Computed values

Tl4MnO4 (P-1); PBE+U; E_f -1.05 eV atom⁻¹
SnMo2Te6 (P-3m1); r2SCAN+rVV10 (remark: doubtful: it includes the strain energy of another functional's geometry); E_f -0.01 eV atom⁻¹
Mg2GeZnO4 (Amm2); MACE-MPA-0 (machine-learned potential); E_f -1.92 eV atom⁻¹
Ta4Nb2N3 (Cm); GGA-PBE (remark: doubtful: it includes the strain energy of another functional's geometry); E_f -0.94 eV atom⁻¹
VCuBr2F (P2/m); r²SCAN; E_f -1.29 eV atom⁻¹
cubic TiPbO3, Pmmm initial structure; vdW-DF-C09; E_f -2.60 eV atom⁻¹; vs experiment: TiPbO3 (macedonite, P4mm): formation enthalpy = -1198.7 kJ/mol, or -2.4847 eV/atom (298.15 K)
Fe3Mo3ZrSi6 (Cmm2, no. 35); AM05 (remark: not the ground state; doubtful: it includes the strain energy of another functional's geometry); E_f -0.43 eV atom⁻¹
SbBP2 (P3m1, no. 156); SCAN (remark: doubtful: it includes the strain energy of another functional's geometry); E_f 0.26 eV atom⁻¹
WTiS2Se2, ultrathin sheet; GGA-PBE; E_f -0.84 eV atom⁻¹
Sn2Pb3CGe4 (R3m); GGA-PBEsol; E_f 0.49 eV atom⁻¹
La5N4P (C2/m); GGA-PBEsol; E_f -1.36 eV atom⁻¹
CoPt3GeSi3 (Pm, no. 6); GGA-PBEsol; E_f -0.66 eV atom⁻¹
MoOS (P4/nmm, no. 129); r²SCAN (remark: doubtful: it includes the strain energy of another functional's geometry); E_f -0.96 eV atom⁻¹
AlNiFePt (F-43m, no. 216); GGA-PBEsol (remark: doubtful: it includes the strain energy of another functional's geometry); E_f -0.40 eV atom⁻¹
Cu4AlVO8 (P2/m); GGA-PBE; E_f -1.25 eV atom⁻¹
Ta3Hf (P-6m2, no. 187); PET-OMAD-S (machine-learned potential); E_f 0.25 eV atom⁻¹
HfO2 (P6222); r²SCAN; E_f -3.51 eV atom⁻¹; vs experiment: HfO2 (phase not stated): formation enthalpy = -271.5 kcal/mol (298 K)
Sr4RuFeO8 (Cmmm); PBE+U; E_f -2.58 eV atom⁻¹
InGaO3 (R32); r²SCAN (remark: doubtful: it includes the strain energy of another functional's geometry); E_f -1.93 eV atom⁻¹
VW2AlO8 (P2/c, no. 13); PBE+U; E_f -2.47 eV atom⁻¹
NbMo3N4 (P2/m); PET-MAD-S 1.6 (machine-learned potential); E_f -0.69 eV atom⁻¹
Pb3SnO4 (Imma); rev-vdW-DF2; E_f -1.30 eV atom⁻¹
Al3Se2S, sheet; SevenNet-0 (machine-learned potential); E_f -0.77 eV atom⁻¹
Heusler SnFeCo2 (Fm-3m, no. 225); LDA (remark: doubtful: it includes the strain energy of another functional's geometry); E_f 0.00 eV atom⁻¹
CdHgS2 (F-43m); AM05; E_f -0.53 eV atom⁻¹
MoPbSe4 (P3m1, no. 156); MS2 (remark: doubtful: it includes the strain energy of another functional's geometry); E_f -0.04 eV atom⁻¹
NbLaN2Br2 (Pmm2, no. 25); PBE+D3(BJ); E_f -1.38 eV atom⁻¹
IrTaTe4, ultrathin sheet; GGA-PBEsol; E_f -0.24 eV atom⁻¹
ordered Hf0.25Ti0.75Si (Pmm2, no. 25); GGA-PBE; E_f -0.49 eV atom⁻¹
rhombohedral AlBiO3 (R3c, no. 161); PW91; E_f -2.11 eV atom⁻¹
GeTiO4 (P63mc, no. 186); GGA-PBE; E_f -2.33 eV atom⁻¹
CoFe8YGe2 (I41/amd, no. 141); GGA-PBE; E_f -0.12 eV atom⁻¹